DFT results

B3LYP-D4/C-PCM with no outer waters predicts that aqueous [CrO2(C4H5O6)(OH)] (tetrahedral, singlet, ligand bound by 1 alcohol O, protonated at alcohol O and carboxyl O ×2; ligand, in any protonation state: L-tartrate) has a d(Cr–O, ligand alcohol) of 1.745 angstrom, a Cr–O(oxo) bond distance of 1.567 angstrom and a Cr–O(hydroxo) bond length of 1.748 angstrom.